First-principles data

Crystal & System & Method & Remark & Result \\
\hline
otherwise clean GaAs(111)A-2×2 & reaction CH3* + H* → CH4(g) (recombinative desorption) at two bonded surface atoms (Ga-CH3 and As-H), 1.66 nm² cell & r²SCAN+rVV10 & - & zero-point correction to the activation barrier -0.07 eV; difference in zero-point energy between the separated products and the reactant state (products minus reactant) 0.04 eV \\
otherwise H-covered GaN(0001) & reaction GaCl(g) + NH2* → NH(GaHCl)* (insertion in a surface bond) at a surface Ga atom, H on three top atoms in four, a neighbouring Ga bears H, 1.05 nm² cell & r²SCAN+rVV10 & the surface rearranged as it relaxed & change in activation energy on including ZPE, with the adsorbed state as the initial state -0.19 eV; zero-point energy correction to the transition-state energy relative to the separated reactants -0.14 eV; zero-point correction to E$_{ads}$ before reaction 0.04 eV; ΔE$_{ZPE}$ of the product state, referenced to the separated reactants -0.10 eV \\
clean Si(001)-2×1 with rebonded SB steps & reaction H2O(g) → OH* + H* (dissociative adsorption) at two neighbouring rebonded atoms at a step's foot (bare Si and bare Si), 4.73 nm² cell & r²SCAN+rVV10 & the steps were kept buckled, though a level form with spins is lower in some methods & change in activation energy on including ZPE, with the adsorbed state as the initial state -0.14 eV; zero-point energy correction to the transition-state energy relative to the separated reactants -0.03 eV; zero-point correction to E$_{ads}$ before reaction 0.10 eV \\
clean Rh(111) & reaction N2H4 → NHNH2* + H* (dissociative adsorption), lateral cell area of 0.99 nm² & r²SCAN+rVV10 & r2SCAN+rVV10's magnetism here may be an artefact & change in activation energy on including ZPE, with the adsorbed state as the initial state -0.23 eV; zero-point energy correction to the transition-state energy relative to the separated reactants -0.15 eV; zero-point correction to E$_{ads}$ before reaction 0.08 eV; ΔE$_{ZPE}$ of the product state, referenced to the separated reactants -0.11 eV \\